First-principles data

- Ge(111), with one H on each top Ge atom, etch step (*Ge)3GeBr + HCl(g) → (*Ge)2GeBrCl + *GeH (HCl breaking the Ge-Ge back bond), 1.25 nm² cell: r²SCAN+rVV10 r(Ge-Cl) at the TS, bond formed 3.12 angstrom, r(Ge-H) at the TS, bond formed 1.77 angstrom, chlorine-hydrogen distance in the transition-state geometry, for the bond that breaks 2.05 angstrom, Ge-Ge distance at the transition state, a bond that the reaction breaks 2.96 angstrom, lower bound on ν‡, the imaginary frequency at the saddle point 415 cm⁻¹